PBE+D3(BJ) gives ordered AlAs$_{0.75}$Sb$_{0.25}$ (R3m) (-1% equibiaxial strain in (0001)) a cell volume per atom of 24.1 Å³ per atom.

PBE+D3 predicts that Ca$_3$NAs (Pnma) has a theoretical E$_g$ (direct) of 0.845 eV.

PBEsol gives Zr$_6$AlSb (C2/m) (+2% equibiaxial strain in (001)) a cell volume per atom of 21.4 Å³ per atom.

rev-vdW-DF2 predicts that FeNbO$_2$Se$_2$ (P2/m) (FM ordering) has an electronic DOS in a window of about ±0.4 eV centered on the Fermi energy of 0.613 states/eV per atom, a spin polarisation near the Fermi level of -30.81 % and a max. atomic spin moment m$_s$ of 2.857 Bohr magnetons.

PET-MAD-S 1.6 (machine-learned potential) predicts that InGaPAs (R3m) (+0.75% equibiaxial strain in (0001)) has a min. optical phonon freq. at Γ (imag. as negative) of 60.54 1/cm.

MACE-MPA-0 (machine-learned potential) gives RhCo$_3$ (Cmmm) a cell volume per atom of 12.0 Å³ per atom.

GLLB-SC predicts that tetragonal HfO$_2$ (-3.6% equibiaxial strain in (100)) has an electron band mass of 0.91 m_0.

HSE06 gives perovskite KNiF$_3$ (Pm$\bar{3}$m) (+1.6% equibiaxial strain in (001)) (remark: doubtful) a theoretical bandgap of 0.00 eV. In experiments on unstrained KNiF3 (cubic perovskite, Pm-3m), the band gap is 6.2 eV (approximate value).

MACE-MPA-0 (machine-learned potential) predicts that Si3Se2O4 (C2) has a bulk modulus B$_0$ of 69 GPa.

PBEsol gives Si2CO6 (C2) an a of 7.570 angstrom, a unit-cell parameter b of 4.842 angstrom, a length of lattice vector c of 5.092 angstrom, a density ρ of 2.922 g/cm^3, a mean nearest-neighbor separation of 1.488 angstrom and a cell angle beta (conventional cell) of 91.17 °.

PBE predicts that DyLaRu$_6$C$_4$ (P6/mmm) (+2.4% equibiaxial strain in (11$\bar{2}$0)) has a (11$\bar{2}$0) out-of-plane strain of -1.538 %.

PBE predicts that TaO$_2$F (P4/mmm) has a cell volume per atom of 15.5 Å³ per atom.